{"formula": "GeS", "case": "neutral vacant Ge site (Va_Ge) in a sheet, 32-site supercell", "xc": "PBE", "distance between the outermost atomic planes [angstrom]": 2.911, "mean outward relaxation of the nearest neighbours around the defect [angstrom]": 0.135, "maximum host-atom displacement [angstrom]": 0.402}